Simulation summary

When the reaction CH2C* + O* → CHC* + OH* on Ru(10-15) is calculated with harmonic transition-state theory on r²SCAN+rVV10//rev-vdW-DF2 (remark: the same calculation in rev-vdW-DF2 missed its lab check on barriers), the 200 °C forward rate constant per site at unit coverages, log10(k/s⁻¹) is -2.3, the 300 °C forward rate constant per site at unit coverages, log10(k/s⁻¹) is 0.5, the 400 °C forward rate constant per site at unit coverages, log10(k/s⁻¹) is 2.4 and the log10 of the site-normalized backward rate constant in s⁻¹ at unit coverages, 300 °C is -0.9.
When the surface reaction Rh(CH2CHCH2)(CO)2_ads → Rh(CH2CHCH)(CO)2_ads + H_ads on single-crystal Rh(111) is calculated with harmonic transition-state theory on optB88-vdW//rev-vdW-DF2 (remark: the same calculation in rev-vdW-DF2 missed its lab check on barriers), the log10 of the rate constant of the forward reaction in s⁻¹ at 200 °C is 4.6, the log10 of the rate constant of the forward reaction in s⁻¹ at 300 °C is 5.9, the log10 of the rate constant of the forward reaction in s⁻¹ at 400 °C is 6.8, the log10 of the site-normalized backward rate constant in s⁻¹ at unit coverages, 300 °C is 5.1 and the log10 of the reactive sticking probability at 300 °C is 0.0.
We ran harmonic transition-state theory on optB88-vdW//rev-vdW-DF2 on SiF4(a) → SiF3(a) + F(a) on the Mo(110) surface with a preadsorbed silicon density of 14.3 atoms/nm² (lateral cell area: 1.12 nm²) (remark: the same calculation in rev-vdW-DF2 missed its lab check on clean surfaces' barriers) and found that its log10 of the rate constant of the forward reaction in s⁻¹ at 200 °C is 2.2, its log10 of the rate constant of the forward reaction in s⁻¹ at 300 °C is 3.8, its log10 of the rate constant of the forward reaction in s⁻¹ at 400 °C is 4.9, its log10 of the site-normalized backward rate constant in s⁻¹ at unit coverages, 300 °C is 3.0 and its log10 of the reactive sticking probability at 300 °C is -8.7.
We ran harmonic transition-state theory on r²SCAN+rVV10//rev-vdW-DF2 on the reaction MoCl2* → MoCl* + Cl* on Mo/Si-terminated tetragonal MoSi2(110) (remark: the same calculation in rev-vdW-DF2 missed its lab check on barriers) and found that its log10 of the rate constant of the forward reaction in s⁻¹ at 200 °C is 0.7, its log10 of the rate constant of the forward reaction in s⁻¹ at 300 °C is 2.8, its log10 of the rate constant of the forward reaction in s⁻¹ at 400 °C is 4.3 and its log10 of the site-normalized backward rate constant in s⁻¹ at unit coverages, 300 °C is 10.1.
We ran harmonic transition-state theory on optB88-vdW//rev-vdW-DF2 on the bond scission of adsorbed CH2CH that gives CH2* and CH* on Si-terminated C54-type TiSi2(111) (remark: the same calculation in rev-vdW-DF2 missed its lab check on barriers) and found that its log10 of the rate constant of the forward reaction in s⁻¹ at 200 °C is 2.4, its log10 of the rate constant of the forward reaction in s⁻¹ at 300 °C is 4.3, its log10 of the rate constant of the forward reaction in s⁻¹ at 400 °C is 5.6 and its log10 of the site-normalized backward rate constant in s⁻¹ at unit coverages, 300 °C is 5.7.
We ran harmonic transition-state theory on r²SCAN+rVV10//rev-vdW-DF2 on the reaction C2H2* + O* → CHC* + OH* on the Ir(111) surface (remark: the same calculation in rev-vdW-DF2 missed its lab check on barriers) and found that its 200 °C forward rate constant per site at unit coverages, log10(k/s⁻¹) is -4.8, its 300 °C forward rate constant per site at unit coverages, log10(k/s⁻¹) is -1.6, its 400 °C forward rate constant per site at unit coverages, log10(k/s⁻¹) is 0.6 and its log10 of the site-normalized backward rate constant in s⁻¹ at unit coverages, 300 °C is 4.1.
When the reaction Ti(C6H6)2* → Ti(cyclo[CCHCHCHCHCH])(C6H6)* + H* on Al-terminated γ-TiAl(110) is calculated with harmonic transition-state theory on RPBE//rev-vdW-DF2 (remark: may include the slab's own magnetism; the barrier may be too low, as DFT didn't follow the whole path; the reactant is unbound in this method, so this means little), the log10 of the rate constant of the forward reaction in s⁻¹ at 200 °C is 4.3, the log10 of the rate constant of the forward reaction in s⁻¹ at 300 °C is 5.7 and the log10 of the rate constant of the forward reaction in s⁻¹ at 400 °C is 6.6.
When the ring-opening step C6(ring, ad) → C6(chain, ad) on the Al-terminated RuAl(100) slab (chain-C6: a chain of bare carbon atoms, ring-C6: a ring of bare carbon atoms) is calculated with harmonic transition-state theory on optB88-vdW//rev-vdW-DF2 (remark: the same calculation in rev-vdW-DF2 missed its lab check on barriers), the log10 of the rate constant of the forward reaction in s⁻¹ at 200 °C is 11.1, the log10 of the rate constant of the forward reaction in s⁻¹ at 300 °C is 11.5, the log10 of the rate constant of the forward reaction in s⁻¹ at 400 °C is 11.7 and the log10 of the reverse rate coefficient in s⁻¹ at 300 °C is -6.2.
We ran harmonic transition-state theory on r²SCAN+rVV10//rev-vdW-DF2 on the reaction RhCp(CO)2* + H* → Rh(CO)2* + CpH* on Al/Rh-terminated RhAl(110) (remark: the same calculation in rev-vdW-DF2 missed its lab check on barriers; the saddle has no imaginary mode on a rigid slab; the saddle is only one stage's, and another may be higher; the barrier may be too low, as DFT didn't follow the whole path; DFT didn't follow the whole path) and found that its 200 °C forward rate constant per site at unit coverages, log10(k/s⁻¹) is -0.5, its 300 °C forward rate constant per site at unit coverages, log10(k/s⁻¹) is 1.9, its 400 °C forward rate constant per site at unit coverages, log10(k/s⁻¹) is 3.5 and its log10 of the site-normalized backward rate constant in s⁻¹ at unit coverages, 300 °C is -0.8.
We ran harmonic transition-state theory on optB88-vdW//rev-vdW-DF2 on OSiO(ads) → SiO(ads) + O(ads) on Si-terminated NbSi2(10-12) (remark: the same calculation in rev-vdW-DF2 missed its lab check on barriers; the surface itself rearranges; the barrier may be too low, as DFT didn't follow the whole path) and found that its log10 of the rate constant of the forward reaction in s⁻¹ at 200 °C is 7.4, its log10 of the rate constant of the forward reaction in s⁻¹ at 300 °C is 8.4, its log10 of the rate constant of the forward reaction in s⁻¹ at 400 °C is 9.1 and its log10 of the site-normalized backward rate constant in s⁻¹ at unit coverages, 300 °C is 7.1.